Sb4Si3O12 (space group I-43d) / r2SCAN0 / theoretical minimum direct band gap 6.354 eV
zinc-blende ZnS (space group No. 216), +0.5% equibiaxial strain in (001) / HSE06@PBE / theoretical minimum direct band gap 3.365 eV [expt.: unstrained ZnS (β, F-43m): band gap 3.6 eV (0 K)]